{"compound": "reaction HiPr-amd* → iPr-amd* + H* on Al-terminated NiAl(100)", "system": "HiPr-amd: N,N'-diisopropylacetamidine, iPr-amd: N,N'-diisopropylacetamidinate", "method": "rev-vdW-DF2", "stretched N-H bond length in the TS geometry (bond breaking) [angstrom]": 1.56, "magnitude of the TS imaginary frequency with the slab atoms held fixed [cm⁻¹]": 1327, "net adsorbate charge at the transition state from Bader analysis [e]": -2.44, "ZPE correction to the forward barrier [eV]": -0.27}